DFT results

1. ordered AlSb$_{0.5}$As$_{0.5}$ (P$\bar{4}$m2), using the Ga$_2$SbAs cell parameters: DFT (LDA) nearest-neighbor distance averaged over all atoms 2.517 Å, ⟨d$_{NN}$⟩ (Al site, 4-fold coordination) 2.529 Å
2. SnGe2C3 (Imm2), on the lattice of SnSi2C3: DFT-PBEsol nearest-neighbor distance averaged over all atoms 1.942 Å, ⟨d$_{NN}$⟩ (Ge site, 4-fold coordination) 1.927 Å
3. TaNbN2 (P-6m2), +3% biaxial strain in the (11-20) plane, other dimensions held: DFT-PBE nearest-neighbor distance averaged over all atoms 2.250 Å, shortest N nearest-neighbour distance 2.246 Å, longest N–X distance (X = first-shell neighbor) 2.290 Å
4. ordered In$_{0.5}$Ga$_{0.5}$As$_{0.5}$Sb$_{0.5}$ (P3m1), using the InAlAsSb cell parameters: DFT-PBE nearest-neighbor distance averaged over all atoms 2.595 Å, ⟨d$_{NN}$⟩ (Ga site, 4-fold coordination) 2.642 Å
5. TiVS4, sheet, on the lattice of HfVS4: DFT-PBEsol nearest-neighbor distance averaged over all atoms 2.393 Å, height difference Δz between the highest and lowest atoms 2.788 Å, ⟨d$_{NN}$⟩ (Ti site, 6-fold coordination) 2.424 Å
6. hausmannite (manganomanganic oxide), [001] axis strained by -2.25%, remaining dimensions unchanged: DFT-PBE (remark: not the ground state) nearest-neighbor distance averaged over all atoms 1.962 Å, shortest O nearest-neighbour distance 1.952 Å, longest O–X distance (X = first-shell neighbor) 2.021 Å
7. ordered Ge$_{0.625}$Si$_{0.375}$ (P3m1), [11$\bar{2}$0] axis strained by -2.4%, remaining dimensions unchanged: DFT-PBEsol nearest-neighbor distance averaged over all atoms 2.383 Å, shortest Ge nearest-neighbour distance 2.385 Å, longest Ge–X distance (X = first-shell neighbor) 2.459 Å
8. SrCdPF (P4/nmm), on the lattice of BaCdPF: DFT (r2SCAN) nearest-neighbor distance averaged over all atoms 2.653 Å, ⟨d$_{NN}$⟩ (Sr site, 4-fold coordination) 2.564 Å
9. TaIr$_2$WO$_8$ (Cmm2), using the TaNb$_2$WO$_8$ cell parameters: DFT (r2SCAN) nearest-neighbor distance averaged over all atoms 1.990 Å, ⟨d$_{NN}$⟩ (Ir site, 6-fold coordination) 2.076 Å
10. Sc$_3$AlO$_6$ (Cm), using the Ga$_3$AlO$_6$ cell parameters: DFT-PBEsol (remark: doubtful) nearest-neighbor distance averaged over all atoms 1.848 Å, average distance from the Sc site to its first coordination shell 1.997 Å
11. BiSb$_3$Te$_6$ (Cm), (001) plane strained biaxially by +2%, remaining dimensions unchanged: PBE+D3(BJ) nearest-neighbor distance averaged over all atoms 2.918 Å, shortest Sb nearest-neighbour distance 2.878 Å, longest Sb–X distance (X = first-shell neighbor) 3.350 Å
12. Pd$_3$In$_2$Bi$_2$ (C2/m), using the Ni$_3$In$_2$Bi$_2$ cell parameters: DFT (r2SCAN) nearest-neighbor distance averaged over all atoms 2.668 Å, average distance from the Pd site to its first coordination shell 2.744 Å
13. BaFe$_2$S$_3$ (Cmcm), under +3% shear between [100] and [001]: DFT-PBEsol nearest-neighbor distance averaged over all atoms 2.297 Å, shortest Ba nearest-neighbour distance 3.137 Å, longest Ba–X distance (X = first-shell neighbor) 3.833 Å
14. h-barium metatitanate, under +4.5% shear between [0001] and [1$\bar{1}$00]: DFT-PBE nearest-neighbor distance averaged over all atoms 2.125 Å, shortest Ba nearest-neighbour distance 2.749 Å, longest Ba–X distance (X = first-shell neighbor) 3.061 Å
15. WMo$_2$N$_3$ (P$\bar{3}$m1), (0001) plane strained biaxially by +3%, remaining dimensions unchanged: DFT-PBEsol nearest-neighbor distance averaged over all atoms 2.194 Å, shortest N nearest-neighbour distance 2.190 Å, longest N–X distance (X = first-shell neighbor) 2.223 Å
16. Sb2S3, sheet, -1.6% uniaxial strain along a shortest lattice vector: DFT-PBE nearest-neighbor distance averaged over all atoms 2.712 Å, height difference Δz between the highest and lowest atoms 6.555 Å, shortest S nearest-neighbour distance 2.665 Å, longest S–X distance (X = first-shell neighbor) 2.904 Å, in-plane lateral strain 0.418 %